Computed values

DFT-PBEsol gives the (100) surface of FrNa2SbS4 in I-42m (11.0 Å film) a valence band maximum below the vacuum level of 5.83 eV.

DFT-r2SCAN predicts that monoclinic LaY2Sc3O9 (lanthanum yttrium scandium oxide) in Cm, monoclinic has an E_f of -3.77 eV per atom.

SG4 predicts that cubic Ti3Se (titanium selenide) in Pm-3n, cubic has an E_f of -0.48 eV per atom.

PBEsol+SOC predicts that tetragonal MnIn intermetallic in P4/mmm, tetragonal has a near-Fermi-level density of states (DOS, window half-width ≈ 0.4 eV) of 0.664 states/eV per atom, a largest atomic spin magnetic moment of 2.794 μ_B and a magnitude of the largest atomic orbital magnetic moment of 0.016 μ_B.

DFT-PBEsol predicts that a Be-on-Mg substitution (BeMg) in wurtzite magnesium telluride in P63mc, hexagonal (4.17% Be substitution) has a computed largest gap near EF of 2.393 eV and a computed E_gap (HOMO-LUMO) of 2.393 eV. In experiments on undoped MgTe (β, wurtzite, P63mc), the band gap is 3.49 eV (direct).

MS1 predicts that monoclinic BaAgSbSe3 in P21/m, monoclinic has an electron effective mass of 0.30 m0.

DFT-HSE06 predicts that a P-on-O substitution (PO) (site 2 of 3) in triclinic ScAu3O6 (scandium gold oxide) in P-1, triclinic (16.7% P substitution) has a computed largest gap near EF of 2.215 eV and a computed E_gap (HOMO-LUMO) of 0.000 eV.

rev-vdW-DF2 predicts that the (101) surface of tetragonal TaPd5Al4 intermetallic in P4/mmm, tetragonal (t_film = 11.6 Å) has a near-Fermi-level density of states (DOS, window half-width ≈ 0.2 eV) of 0.541 states/eV per atom.